Simulation summary

At the PBEsol level, HfMnAu6 (C2/m, no. 12) (+2.4% uniaxial strain along [010]) shows a calculated bandgap of 0.00 eV.